formula  space group  case  experiment  functional  result
Li₆O₇Zn₄  R3  -  -  HSE06  computed direct gap Eg^dir 3.97 eV
AsLaS  Pnma  -  -  r2SCAN  modulus of rigidity (G) 47.8 GPa; E 119 GPa
Fe5Sn  F-43m  -  -  r2SCAN  average volume per atom 13.3 Å3/atom
Cr₃Cs₂O₁₂Th  R3  -  -  r2SCAN  average volume per atom 17.3 Å3/atom
FeMoO₄ (ferrous molybdate)  P4̄2₁m  -  FeMoO4 (phase not stated): formation enthalpy -1075 kJ/mol (298 K)  r2SCAN+U  ΔHf -1.85 eV per atom
CrOs₄  P6₃/mmc  -  -  r2SCAN  maximum local magnetic moment 2.43 μ_B; magnetisation μ0M 0.00 T; absolute DOS spin polarization at EF 0.0 %; min(E_non-FM) − EFM -154 meV per magnetic atom
FeO₅Sr₄  Pmmn  -  -  r2SCAN+U  total magnetic moment per atom 0.00 μ_B/atom
IrKO₆Rb₂  C2/m  no spin  -  r2SCAN  ΔHf -1.11 eV per atom
HgZnCrCl4  I-4  -  -  r2SCAN+U  mass per unit volume 4.37 g cm⁻³; E_compound − E_competing phases 68 meV/atom
CrMnP₄Si₂  Pc  -  -  r2SCAN  ΔHf -0.27 eV per atom
P₂Sn₂Sr  P6₃/mmc  -  -  HSE06  computed direct gap Eg^dir 1.32 eV
Fe₂V₄O₁₃ (iron tetrapolyvanadate)  P2₁/c  -  Fe2V4O13 (phase not stated): density 3.12 g/cm³ (crystalline phase)  r2SCAN+U  mass per unit volume 3.10 g cm⁻³; E_compound − E_competing phases -16 meV/atom